DFT results

K3Mg2VF9 (P-3m1); r2SCAN+U; magnetization M: 0.20 Bohr magnetons per atom
SrAcTcN4 (P21/m); DFT (r2SCAN); single-crystal elastic constant C11: 125 GPa; single-crystal elastic constant C12: 38.8 GPa; single-crystal elastic constant C13: 64.3 GPa; single-crystal elastic constant C22: 90.4 GPa; single-crystal elastic constant C23: 37.2 GPa; single-crystal elastic constant C33: 74.7 GPa